S-doped Ge (Fd-3m, 3.4×10²⁰ cm⁻³, 0.781 at.% substitutional S) (periodically doped with neutral impurities, r2SCAN cell parameters from before doping, excluding SOC, CB edge read at the L point) was studied in TASK on r²SCAN geometries (remark: not checked against measurements; its carriers are neither clearly free nor bound), where its change in VBM energy due to doping, with the host atom cores as reference equals -0.058 eV, its unfolded weight at the valence band edge Ev equals 97 %, its S character at the top of the valence band equals 0.8 %, its ΔEC on doping (host-core aligned) equals -0.092 eV, its spectral weight PKm(k) of the conduction band edge state equals 88 % and its S contribution to the conduction band minimum equals 1.6 %.